First-principles data

## reaction intermediate of NbI5 + Al(CH3)3 → Nb(CH3)I4 + Al(CH3)2I (ligand exchange, gas phase), singlet, with both the old and the new bonds
r²SCAN-D4//ωB97X-D3(BJ) results
remark: not checked against measurements
enthalpy at 298 K relative to the separated reactants: -42.4 kJ/mol

## reactant complex of the gas-phase oxygen transfer Ir(C2H4)Cp + N2O → IrO(C2H4)Cp + N2, singlet
ωB97M-V//ωB97X-D3(BJ) results
remark: not checked against measurements
enthalpy at 298 K relative to the separated reactants: -78.1 kJ/mol